{"formula": "monoclinic dibismuth tritelluride", "sg": "#12", "case": "at 0.5 GPa", "xc": "rev-vdW-DF2", "lattice constant a [Å]": 15.67, "lattice constant b [Å]": 4.339, "cell length c [Å]": 9.843, "ρ [g/cm^3]": 7.969, "mean NN distance [Å]": 2.995, "minimum first-shell coordination distance d_min of Bi [Å]": 2.981, "experimental value": "Bi2Te3 (tellurobismuthite, R-3m) at ambient pressure: density 7.65 g/cm³"}